Calculated properties

[PBEsol+U] α-PbO2-type GeO₂, B_Ge defect, substitution level 1/8: total magnetic moment per cell = 1 μB, maximum atom-resolved spin moment = 0.415 μB
[optB88-vdW] HP3-SiS₂, Fe_Si defect, substitution level 1/8: total magnetic moment per cell = 4 μB, maximum atom-resolved spin moment = 2.989 μB
[PBEsol] tetragonal SrTiO3 in I4/mcm, N substituting for O (6-fold site), 16.7% N: total magnetic moment per cell = 1 μB, maximum atom-resolved spin moment = 0.481 μB
[HSEsol] CrS₂ in Pa3̄, Cl_S defect, dopant: Cl, 12.5%: total magnetic moment per cell = 9.002 μB, maximum atom-resolved spin moment = 3.028 μB
[PBEsol+U] Ni₂GeO₄ in Fd3̄m, substitutional vanadium on the germanium site, substitution level 1/4: total magnetic moment per cell = 17 μB, maximum atom-resolved spin moment = 1.791 μB
[sX-LDA] K2TeBr4I2 in I4/m, neutral K vacancy, 36-atom cell (remark: doubtful): total magnetic moment per cell = 1 μB
[r²SCAN] orthorhombic MgSiN₂, As_Si defect, substitution level 1/8: total magnetic moment per cell = 1 μB, maximum atom-resolved spin moment = 0.290 μB
[r²SCAN] Fr₂LiAlF₆ in P3̄m1, Fᵢ× defect, 30-atom supercell: total magnetic moment per cell = 1 μB, maximum atom-resolved spin moment = 0.627 μB
[PBEsol] Sn₂TiO₄ in P4₂/mbc, Ni_Sn defect, substitution level 1/8 (remark: doubtful: the moment doesn't fit the electron count, so bands are partly filled on this k-mesh): total magnetic moment per cell = 1.892 μB, maximum atom-resolved spin moment = 1.343 μB
[r²SCAN] CuFeBr2I2 in P1, S substituting for I (site 1 of 2), 1 in 8: total magnetic moment per cell = 1 μB, maximum atom-resolved spin moment = 3.732 μB
[PBEsol] RbInBiH in R3m, neutral H vacancy, 32-atom cell (remark: doubtful: the moment doesn't fit the electron count, so bands are partly filled on this k-mesh): total magnetic moment per cell = 0.721 μB, maximum atom-resolved spin moment = 0.116 μB
[PBEsol] Cs₂NpBr₆ in Fm3̄m, Cl_Br defect, substitution level 1/24 (remark: not the ground state): total magnetic moment per cell = 12 μB, maximum atom-resolved spin moment = 3.015 μB
[LDA] brownmillerite-type Ca₂Al₂O₅, Zr_Ca defect, substitution level 1/8: total magnetic moment per cell = 1.925 μB, maximum atom-resolved spin moment = 0.597 μB
[r2SCAN+D3(BJ)] ZnAs₂F₁₂ in P1̄, O_F defect (site 6 of 6), substitution level 1/36: total magnetic moment per cell = 1 μB, maximum atom-resolved spin moment = 0.771 μB
[r²SCAN] La₃SbO₃ in C2/m, Ge_Sb defect, dopant: Ge, 25% (remark: doubtful): total magnetic moment per cell = 0.333 μB, maximum atom-resolved spin moment = 0.117 μB
[WC] scheelite-type LuVO₄, Ti_Lu defect, substitution level 1/4: total magnetic moment per cell = 0.962 μB, maximum atom-resolved spin moment = 0.689 μB
[r2SCAN+rVV10] HfPt₂S₃Se₃ in P3m1, Sb_Se defect (site 2 of 3), substitution level 1/12 (remark: doubtful): total magnetic moment per cell = 0.333 μB, maximum atom-resolved spin moment = 0.111 μB
[r2SCAN+rVV10] CaFeO₂Cl in C2/m, Ag_Ca defect, substitution level 1/6 (remark: not the ground state): total magnetic moment per cell = 29 μB, maximum atom-resolved spin moment = 3.919 μB
[PBEsol+SOC] CdS in R3m, P_S defect (site 3 of 3), substitution level 1/12 (remark: doubtful: the moment doesn't fit the electron count, so bands are partly filled on this k-mesh): total magnetic moment per cell = 0.555 μB, maximum atom-resolved spin moment = 0.124 μB, max. abs. orbital moment on a single atom = 0.002 μB
[N12] CsGeBrI₂ in P1, I_Ge× defect, 30-atom supercell (remark: doubtful): total magnetic moment per cell = 0.192 μB, maximum atom-resolved spin moment = 0.039 μB
[r2SCAN+rVV10] Te4O9 in R-3, Zr substituting for Te (6-fold site), 1 in 8: total magnetic moment per cell = 2 μB, maximum atom-resolved spin moment = 0.157 μB
[PBEsol] CdZn₃STe₃ in Pmm2, Sb_Te defect (next to 2 Cd and 2 Zn), substitution level 1/12 (remark: doubtful: the moment doesn't fit the electron count, so bands are partly filled on this k-mesh): total magnetic moment per cell = 0.556 μB, maximum atom-resolved spin moment = 0.105 μB
[PBEsol] BaAuSb in P6₃/mmc, Y_Ba defect, substitution level 1/8 (remark: doubtful): total magnetic moment per cell = 0.326 μB, maximum atom-resolved spin moment = 0.058 μB
[HISS] VOF₂ in P1, Ga_V defect (site 4 of 4), substitution level 1/12: total magnetic moment per cell = 10 μB, maximum atom-resolved spin moment = 1.566 μB
[r2SCAN+rVV10] Bi₂SSe₂ in C2/m, Ge_Bi defect, substitution level 1/14: total magnetic moment per cell = 0.926 μB, maximum atom-resolved spin moment = 0.139 μB
[LDA] stannite-type Cu₂HgSnTe₄, substitutional vanadium on the mercury site, substitution level 1/4 (remark: doubtful: the moment doesn't fit the electron count, so bands are partly filled on this k-mesh): total magnetic moment per cell = 2.083 μB, maximum atom-resolved spin moment = 1.963 μB
[r²SCAN] chalcopyrite CuAlSe₂ in I4̄2d, Pd_Al defect, substitution level 1/10 (remark: doubtful: the moment doesn't fit the electron count, so bands are partly filled on this k-mesh): total magnetic moment per cell = 1.252 μB, maximum atom-resolved spin moment = 0.444 μB
[PBEsol] SrO2 in Cmcm, Lu substituting for Sr, 1 in 12: total magnetic moment per cell = 1 μB, maximum atom-resolved spin moment = 0.464 μB
[r²SCAN] InAl₃P₂As₂ in Amm2, V_As× defect (next to 4 Al), 32-atom supercell: total magnetic moment per cell = 0.999 μB, maximum atom-resolved spin moment = 0.077 μB
[HSE06] Ca₃SiO in Imma, Sc_Ca defect (11-fold site), dopant: Sc, 4.17% (remark: doubtful): total magnetic moment per cell = 0.250 μB, maximum atom-resolved spin moment = 0.117 μB
[AM05+U] BaCuSi2O6 in I4/mmm, neutral H interstitial, 40-atom cell: total magnetic moment per cell = 4.999 μB, maximum atom-resolved spin moment = 0.823 μB
[r2SCAN+rVV10] corundum-type Ga₂O₃, Cr_Ga defect, substitution level 1/16: total magnetic moment per cell = 3 μB, maximum atom-resolved spin moment = 2.556 μB